Calculated properties

At the r2SCAN meta-GGA level, a 2D sheet of In2AlGa3Se4S2 shows an enthalpy of mixing from the two-dimensional end members InGa2Se2S and InAl2Se2S of the same structure type of -6.497 meV/atom.
At the PBE+D3(BJ) level, a 2D sheet of InAlGaSe2S (remark: doubtful: it includes the strain energy of another functional's geometry) shows an enthalpy of mixing from the two-dimensional end members InGa2Se2S and InAl2Se2S of the same structure type of -10.93 meV/atom.